## RbIBrCl (space group Pnma)
HSE06 results
computed least direct gap: 3.20 eV
computed band gap with spin-orbit coupling: 3.03 eV